Task: estimate the r²SCAN+rVV10 result for In3Bi (P4/mmm, tetragonal).
Answer: wavelength (dip in reflectance) 580 nm and reflectance (dip in reflectance) 76 %

Q: What does r²SCAN give for SrIrSb (Pnma)?
A: The wavelength (dip in reflectance) is 480 nm and the reflectance (dip in reflectance) is 32 %.

Task: estimate the r²SCAN result for Ca2Ru2GeSi (P4mm, tetragonal).
Answer: wavelength (dip in reflectance) 450 nm and reflectance (dip in reflectance) 35 %

Q: What does r²SCAN give for Sr2Au3ZnSn4 (P-4m2, tetragonal)?
A: The wavelength (dip in reflectance) is 700 nm and the reflectance (dip in reflectance) is 46 %.

Task: estimate the r²SCAN result for TiRh5Si (P4/mmm, tetragonal).
Answer: wavelength (dip in reflectance) 600 nm and reflectance (dip in reflectance) 53 %

Task: estimate the r²SCAN result for V5Cr4Pd (P4/mmm).
Answer: wavelength (dip in reflectance) 660 nm and reflectance (dip in reflectance) 50 %

Q: What does r²SCAN give for Y2RuZn (P4/mmm, tetragonal)?
A: The wavelength (dip in reflectance) is 400 nm and the reflectance (dip in reflectance) is 38 %.

Q: What does r²SCAN give for Ti3IrC (Imma, orthorhombic)?
A: The wavelength (dip in reflectance) is 460 nm and the reflectance (dip in reflectance) is 43 %.

Q: What does r²SCAN give for Ca5Ag4Au (P4/mmm, tetragonal)?
A: The wavelength (dip in reflectance) is 710 nm and the reflectance (dip in reflectance) is 61 %.

Task: estimate the r²SCAN result for HfTiMoPt (F-43m, cubic).
Answer: wavelength (dip in reflectance) 550 nm and reflectance (dip in reflectance) 52 %

Q: What does r²SCAN give for AgMgSe2 (P4/mmm, tetragonal)?
A: The wavelength (dip in reflectance) is 460 nm and the reflectance (dip in reflectance) is 5 %.

Q: What does r²SCAN give for Mg8Ag6In (R-3, rhombohedral)?
A: The wavelength (dip in reflectance) is 480 nm and the reflectance (dip in reflectance) is 62 %.

Task: estimate the r²SCAN result for SrCaAu2Zn2 (P-3m1, trigonal).
Answer: wavelength (dip in reflectance) 580 nm and reflectance (dip in reflectance) 57 %

Q: What does r²SCAN give for La2Pd6Ga (R-3m)?
A: The wavelength (dip in reflectance) is 740 nm and the reflectance (dip in reflectance) is 46 %.

Task: estimate the r²SCAN result for Nb2NiPd (P4/mmm, tetragonal).
Answer: wavelength (dip in reflectance) 450 nm and reflectance (dip in reflectance) 51 %

Q: What does r²SCAN give for Fe2TiIn (P4/mmm, tetragonal)?
A: The wavelength (dip in reflectance) is 480 nm and the reflectance (dip in reflectance) is 45 %.

Q: What does r²SCAN give for TaNb9 (P4/mmm, tetragonal)?
A: The wavelength (dip in reflectance) is 590 nm and the reflectance (dip in reflectance) is 52 %.

Task: estimate the r²SCAN result for ThRuAsN (P4/nmm, tetragonal).
Answer: wavelength (dip in reflectance) 480 nm and reflectance (dip in reflectance) 36 %

Q: What does r²SCAN give for TaNiRuRh (Pmmm, orthorhombic)?
A: The wavelength (dip in reflectance) is 720 nm and the reflectance (dip in reflectance) is 58 %.

Q: What does r²SCAN give for Na3Ba7Pt2 (Cmmm)?
A: The wavelength (dip in reflectance) is 410 nm and the reflectance (dip in reflectance) is 26 %.

Q: What does r²SCAN give for Y2Ni4CuGe3 (P-4m2, tetragonal)?
A: The wavelength (dip in reflectance) is 400 nm and the reflectance (dip in reflectance) is 36 %.

Q: What does r²SCAN+U give for Ag3FeO4 (I-42m)?
A: The wavelength (dip in reflectance) is 620 nm and the reflectance (dip in reflectance) is 3 %.

Task: estimate the r²SCAN result for Y2NiZn7 (P-4m2, tetragonal).
Answer: wavelength (dip in reflectance) 400 nm and reflectance (dip in reflectance) 37 %

Task: estimate the r²SCAN result for SrRh4Si3 (P4/mmm).
Answer: wavelength (dip in reflectance) 720 nm and reflectance (dip in reflectance) 48 %

Q: What does r²SCAN give for CaHf2P3 (P-3m1)?
A: The wavelength (dip in reflectance) is 650 nm and the reflectance (dip in reflectance) is 25 %.

Q: What does r²SCAN give for Mg3Ni2Si (Fd-3m)?
A: The wavelength (dip in reflectance) is 460 nm and the reflectance (dip in reflectance) is 57 %.

Q: What does r²SCAN+rVV10 give for Ba3Pt2Sb3 (Cmcm, orthorhombic)?
A: The wavelength (dip in reflectance) is 650 nm and the reflectance (dip in reflectance) is 30 %.

Q: What does r²SCAN give for Sc2Cu3Zn (P63/mmc, hexagonal)?
A: The wavelength (dip in reflectance) is 400 nm and the reflectance (dip in reflectance) is 39 %.

Q: What does r²SCAN give for LaNi2Ga5 (Immm, orthorhombic)?
A: The wavelength (dip in reflectance) is 410 nm and the reflectance (dip in reflectance) is 48 %.

Task: estimate the r²SCAN+rVV10 result for La6RhSe3S2 (C2/m, monoclinic).
Answer: wavelength (dip in reflectance) 570 nm and reflectance (dip in reflectance) 20 %

Q: What does r²SCAN+rVV10 give for Sr2Ag4InBi3 (P-4m2, tetragonal)?
A: The wavelength (dip in reflectance) is 460 nm and the reflectance (dip in reflectance) is 40 %.

Q: What does r²SCAN give for Mg3Ag2Zn2Ga4 (P-3m1, trigonal)?
A: The wavelength (dip in reflectance) is 660 nm and the reflectance (dip in reflectance) is 65 %.